r²SCAN gives InGaSe2 in R-3m an average volume per atom of 23.8 Å^3/atom.
r²SCAN gives WMoNiAl in F-43m an average volume per atom of 14.2 Å^3/atom.
rev-vdW-DF2 predicts that Ba4SrTe5 in I4/mmm has an average volume per atom of 42.2 Å^3/atom.
GGA-PBEsol gives Nb3Ge5As in C2 an average volume per atom of 15.9 Å^3/atom.
r2SCAN+D3(BJ) gives In2Al4P3As3 in P3m1 an average volume per atom of 23.1 Å^3/atom.
HSE gives Ba4SbP in Cmcm an average volume per atom of 39.8 Å^3/atom.
SCAN+rVV10 predicts that Mg2ZnTe3 in P-3m1 has an average volume per atom of 25.1 Å^3/atom.
r²SCAN predicts that TiPtSi in Pnma has an average volume per atom of 14.8 Å^3/atom.